DFT results

crystal	theory	remark	rate per path of descending the step by a hop (25 °C) [s⁻¹]	rate per path of descending the step by a hop (100 °C) [s⁻¹]	rate per path of descending the step by a hop (250 °C) [s⁻¹]	rate per path of descending the step by a hop (400 °C) [s⁻¹]
single Cu adatom at an A-type step on Cu(111) with Al in every other edge site	transition-state theory on r2SCAN+rVV10	this method missed its lab check on barriers; the added element's arrangement is assumed	48000	1.7e+06	9.7e+07	9.1e+08